## Li₂CaTiO₄ (I4̄2m), wavelength: 1064
crystal optics for second-harmonic generation (PBE's bands, shifted to HSE06's gap) results
refractive-index anisotropy at 1064 nm: 0.017
shortest phase-matching SHG output wavelength: 855 nm

## Ca₂BeSi₃N₆ (P1), wavelength: 1064
crystal optics for second-harmonic generation (PBE's bands, shifted to HSE06's gap) results
refractive-index anisotropy at 1064 nm: 0.054
shortest phase-matching SHG output wavelength: 472 nm

## TlPb(CO₃)F (P6̄m2), wavelength: 1064
crystal optics for second-harmonic generation (r2SCAN's bands, shifted to HSE06's gap) results
refractive-index anisotropy at 1064 nm: 0.115
shortest phase-matching SHG output wavelength: 396 nm

## Sr₂H₂ICl (P4mm)
crystal optics for second-harmonic generation (r2SCAN's bands, shifted to HSE06's gap) results
refractive-index anisotropy at 1064 nm: 0.014